Simulation summary

| Crystal | Space group | Theory | Result |
|---|---|---|---|
| BaPd6In12 | R-3m | r²SCAN | N_5d(E_F) of Ba in states/(eV·Ba atom) 0.30; N_4d(E_F) of Pd in states/(eV·Pd atom) 0.22; N_5s(E_F) of In in states/(eV·In atom) 0.12; N_5p(E_F) of In in states/(eV·In atom) 0.35 |
| CaZnBi2 | I4/mmm | r2SCAN+rVV10 | N_3d(E_F) of Ca in states/(eV·Ca atom) 0.15; N_3d(E_F) of Zn in states/(eV·Zn atom) 0.002; N_6s(E_F) of Bi in states/(eV·Bi atom) 0.010; N_6p(E_F) of Bi in states/(eV·Bi atom) 0.21 |
| Ba7Bi3O2 | I4/mmm | r2SCAN+rVV10 | N_5d(E_F) of Ba in states/(eV·Ba atom) 0.58; N_6s(E_F) of Bi in states/(eV·Bi atom) 0.008; N_6p(E_F) of Bi in states/(eV·Bi atom) 0.067; N_2p(E_F) of O in states/(eV·O atom) 0.008 |
| tetragonal V₄Zn₅ | I4/mmm | r²SCAN | N_3d(E_F) of V in states/(eV·V atom) 0.98; N_3d(E_F) of Zn in states/(eV·Zn atom) 0.012 |
| orthorhombic LaIn | Pmma | r²SCAN | N_5d(E_F) of La in states/(eV·La atom) 0.54; N_4f(E_F) of La in states/(eV·La atom) 0.039; N_5s(E_F) of In in states/(eV·In atom) 0.012; N_5p(E_F) of In in states/(eV·In atom) 0.11 |
| cubic CeZn | Pm-3m | r²SCAN | N_5d(E_F) of Ce in states/(eV·Ce atom) 1.19; N_4f(E_F) of Ce in states/(eV·Ce atom) 1.47; N_3d(E_F) of Zn in states/(eV·Zn atom) 0.018 |
| cubic Mn₅AuS₈ | F-43m | r²SCAN | N_3d(E_F) of Mn in states/(eV·Mn atom) 0.46; N_5d(E_F) of Au in states/(eV·Au atom) 0.22; N_3p(E_F) of S in states/(eV·S atom) 0.43 |
| tetragonal CaPd₂P₂ | P4/nmm | r²SCAN | N_3d(E_F) of Ca in states/(eV·Ca atom) 0.25; N_4d(E_F) of Pd in states/(eV·Pd atom) 0.32; N_3p(E_F) of P in states/(eV·P atom) 0.43 |
| trigonal Li₃CmBi₂ | P-3m1 | r²SCAN | N_6d(E_F) of curium in states/(eV·Cm atom) 0.12; N_5f(E_F) of curium in states/(eV·Cm atom) 0.001; N_6s(E_F) of Bi in states/(eV·Bi atom) 0.001; N_6p(E_F) of Bi in states/(eV·Bi atom) 0.030 |
| orthorhombic ThCoC₂ | Amm2 | r²SCAN | N_6d(E_F) of Th in states/(eV·Th atom) 0.51; N_5f(E_F) of Th in states/(eV·Th atom) 0.21; N_3d(E_F) of Co in states/(eV·Co atom) 0.67; N_2p(E_F) of C in states/(eV·C atom) 0.21 |
| cubic MgZn₄In | F-43m | r²SCAN | N_3d(E_F) of Zn in states/(eV·Zn atom) 0.011; N_5s(E_F) of In in states/(eV·In atom) 0.16; N_5p(E_F) of In in states/(eV·In atom) 0.32 |
| tetragonal Mg₄WRh₅ | P4/mmm | r²SCAN | N_5d(E_F) of W in states/(eV·W atom) 1.25; N_4d(E_F) of Rh in states/(eV·Rh atom) 0.55 |